Formula & Symmetry & Method & Result \\
\hline
C15H10KNO5 & P21, no. 4 & r²SCAN+rVV10 & average QTAIM atomic volume of K 20.7 Å3; average QTAIM atomic volume of C 8.9 Å3; average QTAIM atomic volume of O 17.2 Å3; average QTAIM atomic volume of N 10.9 Å3; average QTAIM atomic volume of H 5.6 Å3 \\
C22H24CuN14O6 & P-1 & DFT-HSE06 & calculated minimum direct band gap 3.80 eV \\
CaHg2CdF8 & I-4m2 & DFT-r2SCAN & average QTAIM atomic volume of Ca 11.4 Å3; average QTAIM atomic volume of Hg 17.1 Å3; average QTAIM atomic volume of Cd 13.9 Å3; average QTAIM atomic volume of F 13.2 Å3 \\
elpasolite Rb2NaGdF6 & - & DFT-HSE06 & calculated band-gap energy 8.35 eV \\
MgGa3 & Pm-3m & DFT-r2SCAN & average QTAIM atomic volume of Mg 6.2 Å3; average QTAIM atomic volume of Ga 21.6 Å3 \\
NiIr3B3 & R-3, no. 148 & DFT-r2SCAN & modulus of the boron nuclear quadrupole coupling e²Qq/h 0.682 MHz; highest-frequency B NQR line 0.351 MHz \\
Cs6HgS4 & P63mc & r²SCAN+rVV10 & calculated smallest direct gap including spin–orbit coupling (SOC) 1.99 eV \\
Ni8GaSb2 & C2/m & DFT-r2SCAN & Ni-3d N(EF) per eV per Ni atom 0.82; Ga-4s N(EF) per eV per Ga atom 0.053; Ga-4p N(EF) per eV per Ga atom 0.22; Sb-5s N(EF) per eV per Sb atom 0.092; Sb-5p N(EF) per eV per Sb atom 0.33 \\